First-principles data

compound	space group	method	remark	maximum zone-center phonon frequency (no LO-TO splitting) [1/cm]
Ba2YBiO6	Pn-3	DFT-r2SCAN	has imaginary modes; without LO-TO splitting	706